An O atom (of a hydroxyl; neighbours Ga at 1.87 Å (which has 4 O), Ga at 1.98 Å (5 O); H at 0.967 Å; 0.97 Å from the defect) at interstitial H (charge +1; as a hydroxyl; nearest metals Ga at 2.4 Å, Ga at 2.4 Å, Ga at 2.8 Å, Ga at 3.0 Å and Ga at 3.3 Å) in amorphous Ga2O3 was studied in r²SCAN (remark: not checked against measurements; a learned potential made the glass; without the cell's charged background, about 0.2 eV higher per unit of positive charge; with the core hole its sign may differ), where its initial-state O 1s binding-energy shift (relative to its element's mean in the defect-free film) equals 1.04 eV and its initial-state O 1s binding-energy shift (relative to the same atom without the defect) equals 1.58 eV.
Within r²SCAN, an O atom (bonded to 3 Ga and 1 Zn; 3.63 Å from the defect) at an O vacancy (charge 0; the missing O was bonded to 2 Ga and 2 Zn; nearest metals Ga at 1.3 Å, Zn at 1.8 Å, Zn at 2.0 Å, Ga at 2.4 Å and Ga at 3.2 Å) in amorphous In-Ga-Zn oxide (In:Ga:Zn = 1:2:1) (remark: not checked against measurements; a learned potential made the glass; includes a lasting rearrangement of the glass; with the core hole its sign may differ) is found to have an initial-state O 1s binding-energy shift (relative to its element's mean in the defect-free film) of 0.87 eV and an initial-state O 1s binding-energy shift (relative to the same atom without the defect) of -0.06 eV.